Computed values

r²SCAN gives LaTeO3F (space group P-1) a direction-averaged hole mass m<sub>h</sub> (harmonic mean) of 1.796 m₀ and a frequency of the highest optical mode at Γ in the computed cell of 787.1 cm-1.
LDA gives K2CaMgF6 (space group Fm-3m) (remark: doubtful) a direction-averaged hole mass m<sub>h</sub> (harmonic mean) of 3.016 m₀.